LDA (VWN) predicts that the (100) surface of LuPb2 in I4/mmm (9.6 Å film) has a density of states within about 0.2 eV of the Fermi energy of 1.010 states/eV per atom.
r2SCAN+SOC predicts that the (100) surface of Ga₃Pd in Cmcm (8.5 Å slab) has a density of states within about 0.2 eV of the Fermi energy of 0.261 states/eV per atom.
r2SCAN+rVV10 predicts that the (100) surface of NiY₅Se₄ in I4/m (8.9 Å slab) (remark: doubtful: the average over energy may be far from the value at the Fermi level itself, and can even change the other way) has a density of states within about 0.2 eV of the Fermi energy of 0.660 states/eV per atom.
BEEF-vdW gives the (010) surface of BiInCuCo in Pmc2₁ (5.5 Å slab) a density of states within about 0.2 eV of the Fermi energy of 0.599 states/eV per atom and a largest local magnetic moment (spin contribution) of 0.718 μB.
DFT (r2SCAN) predicts that the (101) surface of Cu₂La₂CaO₆ in I4/mmm (7.4 Å slab) has a density of states within about 0.2 eV of the Fermi energy of 0.437 states/eV per atom.
DFT (LDA) gives the (110) surface of Al₅Ga₄Zn in P2/m (8.1 Å slab) (remark: doubtful) a density of states within about 0.2 eV of the Fermi energy of 0.376 states/eV per atom.
hybrid DFT (HSE06) predicts that the (100) surface of Al₄Ba₃ in Immm (11.4 Å slab) has a density of states within about 0.2 eV of the Fermi energy of 0.847 states/eV per atom.
DFT (LDA) gives the (101) surface of Bi₂AuCa in P4/nmm (12.6 Å slab) a density of states within about 0.2 eV of the Fermi energy of 0.402 states/eV per atom.
HISS gives the (101̄0) surface of Bi₂SbTe in R3̄m (8.0 Å slab) (remark: doubtful) a density of states within about 0.2 eV of the Fermi energy of 0.370 states/eV per atom.
r2SCAN+rVV10+SOC gives the (110) surface of L21 InPd₂Ti (6.7 Å slab) a density of states within about 0.2 eV of the Fermi energy of 0.775 states/eV per atom.
DFT (PBEsol) predicts that AlAuLa in Imm2 has a density of states within about 0.2 eV of the Fermi energy of 0.645 states/eV per atom, a shear modulus (VRH average) of 31.64 GPa, a Young's modulus (Voigt–Reuss–Hill average) of 83.62 GPa, a Poisson's ratio (Voigt–Reuss–Hill average) of 0.321, a longitudinal sound velocity v_l (polycrystalline) of 3.687 km s⁻¹ and an aggregate shear-wave velocity V_S of 1.892 km s⁻¹.
DFT (r2SCAN) gives the (110) surface of Bi₂SnHg in Fm3̄m (10.8 Å slab) (remark: doubtful) a density of states within about 0.2 eV of the Fermi energy of 0.489 states/eV per atom.
hybrid DFT (HSE06) gives the (100) surface of IrCo7Ni2 in C2/m (12.5 Å film) a density of states within about 0.2 eV of the Fermi energy of 0.296 states/eV per atom, a spin polarization near the Fermi level of -3.66 % and a largest local magnetic moment (spin contribution) of 2.191 μB.
DFT (r2SCAN) predicts that the (100) surface of NiLa₅Te₂ in Pbam (4.0 Å slab) has a density of states within about 0.2 eV of the Fermi energy of 1.496 states/eV per atom.
vdW-DF-cx predicts that the (101) surface of Ta5Mo4Ni in P4/mmm (9.4 Å film) has a density of states within about 0.2 eV of the Fermi energy of 1.032 states/eV per atom.
DFT (r2SCAN) predicts that CuUSb₂ in P4/nmm has a density of states within about 0.2 eV of the Fermi energy of 0.803 states/eV per atom, a spin polarization near the Fermi level of 73.48 % and a largest local magnetic moment (spin contribution) of 2.417 μB.
DFT (PBEsol) predicts that a (010) slab of PdMnTe₄ (t_film ≈ 8 Å, surface ∥ parent {11-20}_hex, Fe replacing the outermost Mn) has a density of states within about 0.2 eV of the Fermi energy of 0.697 states/eV per atom, a spin polarization near the Fermi level of -15.90 % and a largest local magnetic moment (spin contribution) of 2.693 μB.
TASK predicts that the (010) surface of Nb₅Te in Cmmm (6.9 Å slab) has a density of states within about 0.2 eV of the Fermi energy of 0.819 states/eV per atom.
v2-sregTM gives AgPt₃ in R3̄m a density of states within about 0.2 eV of the Fermi energy of 1.153 states/eV per atom and an average v_F of 3.971 10⁵ m/s.
DFT (PBEsol) gives the (010) surface of TiCoNi4Al4 in Cm (8.1 Å film) a density of states within about 0.2 eV of the Fermi energy of 0.631 states/eV per atom.
hybrid DFT (HSE06) gives a (110) slab of Al₅Ni (approximately 8 Å thick, with Co on the outermost Al sites) a density of states within about 0.2 eV of the Fermi energy of 0.216 states/eV per atom, a spin polarization near the Fermi level of 33.36 % and a largest local magnetic moment (spin contribution) of 1.861 μB.
SOGGA gives the (100) surface of SrMg2PtIn in I4mm (6.6 Å film) a density of states within about 0.2 eV of the Fermi energy of 0.592 states/eV per atom.
DFT (r2SCAN) gives the (100) surface of PtEuGe₃ in I4mm (8.9 Å slab) (remark: doubtful) a density of states within about 0.2 eV of the Fermi energy of 0.821 states/eV per atom.
DFT (PBEsol) predicts that the (100) surface of PdCrO4 in Cmmm (9.4 Å film) has a density of states within about 0.2 eV of the Fermi energy of 0.448 states/eV per atom, a spin polarization near the Fermi level of 46.72 % and a largest local magnetic moment (spin contribution) of 1.502 μB.